{"compound": "amorphous In-Ga-Zn oxide (In:Ga:Zn = 1:2:1)", "system": "In atom (with a share of the trapped electrons; neighbours O at 2.11, 2.25, 2.40 and 2.42 Å; nearest metal Ga at 2.63 Å; 1.39 Å from the defect) at an O vacancy with one H 3.9 Å away (charge -1; as H on metal; the missing O was bonded to 1 In and 2 Ga; the metals nearest to the vacant site are In at 1.4 Å, Ga at 1.7 Å, Zn at 2.2 Å, Ga at 2.8 Å and Zn at 3.6 Å)", "method": "LAK on r2SCAN geometries", "remark": "such values missed their lab check, which had only other elements; a learned potential made the glass; metals trap two of the electrons, and in HSE06 such forms are almost never as stable as charge +1", "indium-115 quadrupolar coupling C_Q [MHz]": -495, "asymmetry ηQ of the quadrupole coupling tensor": 0.16}
{"compound": "a-InGaZnO (In:Ga:Zn = 5:1:6)", "system": "In atom (bonded to 6 O at 2.14 to 2.35 Å), melt-quench model no. 6, without defects", "method": "r2SCAN meta-GGA", "remark": "such values missed their lab check, which had only other elements; a learned potential made the glass", "indium-115 quadrupolar coupling C_Q [MHz]": 81, "asymmetry ηQ of the quadrupole coupling tensor": 0.89}